First-principles data

Compound, Case, Method, Remark, Result
β-Si3N4(0001) with 6.0 NH2 and 6.0 NH per nm², "band of the symmetric N-H stretch of hydrogen-bonded NH2 bonded to Si (one mode per cell) at the reacting site after the step N-H* + RuCp2 → N-Ru(C5H5)* + CpH, 1.5 nm² cell", HSE06-D3(BJ), not checked against measurements; the product may have lower forms, IIR per cell (E ⊥ surface) 7.4 km/mol
"hydroxylated α-cristobalite SiO₂(101) (single silanols, 4.9 OH/nm²)", "band of the bend of OH bonded to Si (mixed with the Si-O stretch of OH bonded to Si; motion of the slab's own bonds; the higher in wavenumber of 2 such; one mode per cell) at the reacting site after the step O-SiMe3* + [AlMe2(OiPr)]2 → O-Al2Me3(OiPr)2* + SiMe4 (earlier: SiMe3(NMe2) binds at O-H and loses NMe2 as HNMe2), 1.6 nm² cell", DFT (PBEsol), "not checked against measurements; the product may have lower forms; rough, from few k-points", total in-plane IR intensity per cell (both components added) 100 km/mol